Formula	System	Theory	Remark	Core-level Cu 2p3/2 binding energy (from the Fermi level, calibrated to one measured line) [eV]	Core-level Cu 2p3/2 binding-energy shift (relative to the substrate's own line) [eV]	Initial-state part of the Cu 2p3/2 shift (relative to the substrate's own line) [eV]	Final-state (screening) part of the Cu 2p3/2 shift (relative to the substrate's own line) [eV]
pristine copper (111) substrate	surface Cu atom (bonded to 9 Cu, and to O of the adsorbate; level with the adsorbate-free surface's top heavy atom; one of 5 alike) beside reacted HNO3 (split into NO2 (on Cu) and OH (on Cu)), at a coverage of 1.14/nm²	r2SCAN ΔSCF on r2SCAN+rVV10 geometries	other products may be lower	932.37	-0.43	-0.46	0.03